{"compound": "Zr5BN4", "space_group": "I4/m", "system": "Ti substituting for Zr (next to 1 B and 5 N), 1 in 15", "method": "optB88-vdW", "density of states within about 0.4 eV of the Fermi level [states/eV per atom]": 0.297}